Task: estimate the rev-vdW-DF2 result for I7Ta3 (Cmce).
Answer: nearest I–Ta separation 2.804 Å and minimum Ta-Ta distance 2.824 Å